Simulation summary

When thermal ALD of NiAl on Al/Ni-terminated NiAl(110) from Ni(iPr-amd)2, then Al(N(CH3)2)3, then H2 (doses: 10 Pa for 2 s then 100 Pa for 10 s then 100 Pa for 10 s, with 5 s purges, iPr-amd: N,N'-diisopropylacetamidinate) is calculated with a mean-field microkinetic model on RPBE//rev-vdW-DF2 (worse than guessing on published processes) (remark: this model missed its lab check; the precursor already loosens a ligand as it lands; the model has no sink for the precursor's carbon, so any that stays limits growth; no growth of NiAl, with solid C favoured; that may be false, as this functional puts deposition too far uphill), the net areal density of Al atoms added per cycle at 200 °C is 0.00 atoms/nm², the net areal density of Ni atoms added per cycle at 200 °C is 0.00 atoms/nm², the net areal density of Al atoms added per cycle at 300 °C is 0.00 atoms/nm² and the net areal density of Ni atoms added per cycle at 300 °C is 0.00 atoms/nm².

When thermal ALD of ZrAl3 on Al-terminated D023-ZrAl3(110) from ZrCl4, then Al(CH3CH(CH2)CH3)3 (doses: 10 Pa for 2 s then 100 Pa for 10 s, with 5 s purges) is calculated with a mean-field microkinetic model on rev-vdW-DF2 (worse than guessing on published processes) (remark: this model missed its lab check; the cycles deposit an excess of the co-reactant's metal, off the film's composition; the amount may depend on the film's assumed reach; the co-reactant alone keeps depositing its own metal), the net areal density of Al atoms added per cycle at 300 °C is 2.8e+06 atoms/nm², the net areal density of Zr atoms added per cycle at 300 °C is 3.8 atoms/nm², the net areal density of Al atoms added per cycle at 400 °C is 7.2e+06 atoms/nm² and the net areal density of Zr atoms added per cycle at 400 °C is 6.7 atoms/nm².

When thermal ALD of CuAl2 on Al/Cu-terminated θ-CuAl2(101) from Cu(acac)2, then Al(CH3)2Cl, then H2 (doses: 10 Pa for 2 s then 100 Pa for 10 s then 100 Pa for 10 s, with 5 s purges, acac: acetylacetonate) is calculated with a mean-field microkinetic model on RPBE//rev-vdW-DF2 (worse than guessing on published processes) (remark: this model missed its lab check; growth from the precursor alone may be false; the precursor already loosens a ligand as it lands; the model has no sink for the precursor's carbon, so any that stays limits growth; saturation is unsure, as dense layers rebuild the surface; no growth of CuAl2, with solid Al2O3 favoured; that may be false, as this functional puts deposition too far uphill; the co-reactant alone keeps depositing its own metal; not yet steady; a gap in growth may be false, as a full layer can jam in the model), the net areal density of Al atoms added per cycle at 400 °C is 0.31 atoms/nm² and the net areal density of Cu atoms added per cycle at 400 °C is 0.096 atoms/nm².

We ran a mean-field microkinetic model on optB88-vdW//rev-vdW-DF2 (worse than guessing on published processes) on CpNi(allyl)/Al(CH3)2Cl/H2 thermal ALD of Ni2Al3 on Al-terminated Ni2Al3(10-11) (doses: 10 Pa for 2 s then 100 Pa for 10 s then 100 Pa for 10 s, with 5 s purges) (remark: this model missed its lab check; growth from the precursor alone may be false; the model has no sink for the precursor's carbon, so any that stays limits growth; the cycles deposit an excess of the co-reactant's metal, with solid C favoured; the co-reactant alone keeps depositing its own metal; not yet steady) and found that its net areal density of Al atoms added per cycle at 400 °C is 3.5 atoms/nm² and its net areal density of Ni atoms added per cycle at 400 °C is 0.00 atoms/nm².

When thermal ALD of RuAl on Al/Ru-terminated RuAl(110) from Ru(chd)(CO)3, then AlH(CH3)2 (doses: 10 Pa for 2 s then 100 Pa for 10 s, with 5 s purges, chd: 1,3-cyclohexadiene) is calculated with a mean-field microkinetic model on optB88-vdW//rev-vdW-DF2 (worse than guessing on published processes) (remark: this model missed its lab check; growth from the precursor alone may be false; the model has no sink for the precursor's carbon, so any that stays limits growth; no growth of RuAl, with solid C favoured; that may be false, as this functional puts deposition too far uphill; the precursor alone deposits more if its residues can form a compound), the net areal density of Al atoms added per cycle at 200 °C is 0.00 atoms/nm², the net areal density of Ru atoms added per cycle at 200 °C is 0.00 atoms/nm², the net areal density of Al atoms added per cycle at 300 °C is 0.0098 atoms/nm² and the net areal density of Ru atoms added per cycle at 300 °C is 0.00 atoms/nm².